First-principles data

HSE06 predicts that a (10-10) film of MgPdGa (about 8 Å thick (on the ordered crystal's own axes), with Y for the outermost Ga) has a work function of 3.5 eV.
vdW-DF predicts that the (10-10) surface of La2Ir in P-3m1 (14.6 Å film) has a work function of 1.9 eV.